Calculated properties

Crystal	Case	Method	Remark	log10 of the rate coefficient in s⁻¹ for crossing the activation barrier from the adsorbed state, 25 °C	log10 of the rate coefficient in s⁻¹ for crossing the activation barrier from the adsorbed state, 250 °C	log10 of the rate coefficient in s⁻¹ for crossing the activation barrier from the adsorbed state, 600 °C
Si(111) with a full layer of H, one on each top Si atom	etch step (*Si)SiH2(OH) + HF(g) + H2O(g) → *SiH + H2O(g) + SiH2F(OH)(g) (HF breaking the last Si-Si back bond, with H2O as the proton's relay), 1.15 nm² slab cell	transition-state theory on ωB97M-V//r2SCAN+rVV10	r2SCAN+rVV10 missed its lab check on barriers	-12.2	-2.4	2.7